Calculated properties

ordered HgSe<sub>0.25</sub>S<sub>0.75</sub> (P-43m), bismuth atom occupying a sulfur lattice site, 1 of 12 replaced
functional: PBEsol
a-axis lattice constant: 5.999 Å
average of the 4 shortest interatomic distances from the doping site: 2.780 Å
change in average atomic volume: 2.349 %